Calculated properties

Zr8Co2N [C2/m], temperature: 300
functional: Boltzmann equation in r2SCAN
remark: without scattering by electrons; metallic, and in good metals electrons carry most of the heat; the lattice part leaves out scattering by electrons, so may be too high
average lattice thermal conductivity at room temperature from the Boltzmann transport equation with r2SCAN: 5.73 W m-1 K-1
smallest principal value of the lattice thermal conductivity tensor at room temperature from the Boltzmann transport equation with r²SCAN: 4.08 W m-1 K-1
lattice thermal conductivity anisotropy ratio κ_max/κ_min at room temperature (BTE, r2SCAN): 1.94